Simulation summary

Q: What does DD-r2SCAN give for O$_{i}$ migration in 4H-silicon carbide (path: the lowest for long-range travel within one plane, charge -2) (remark: unreliable, as a carrier is only weakly bound; not checked against measurements)?
A: The rate of change of the diffusion barrier with equibiaxial tensile strain in the (001) plane is -66 meV/%, the smallest signed change in migration barrier per unit tensile strain over all orientations, uniaxial stress along [100] is -108 meV/% and the maximum strain derivative of the migration barrier over orientations, uniaxial stress along [100] (tensile strain positive) is 46 meV/%.

Task: estimate the r2SCAN-D4//ωB97X-D3(BJ) result for the gas-phase dissociative ionization e⁻ + ZrI → Zr + I⁺ + 2 e⁻ (remark: not checked against measurements; includes a large, rough spin-orbit shift; a ground state's spin is unsure; an atom's spin-orbit lowering may be too small).
Answer: thermochemical threshold E$_{th}$(0 K) 14.05 eV